Calculated properties

| Compound | Symmetry | Functional | Bulk modulus [GPa] |
|---|---|---|---|
| AlGa2InSb4 | I-42m, tetragonal | r2SCAN+rVV10 | 53 |